formula, case, functional, remark, work function [eV]
CoRu, "(001) film, about 12 Å thick, with Al for the outermost Ru", optB88-vdW, doubtful, 4.53